YAgSSe (P21), P substituting for Se, 1 in 8 / vdW-DF2 (remark: doubtful: it includes the strain energy of another functional's geometry) / energy of substitution 1.93 eV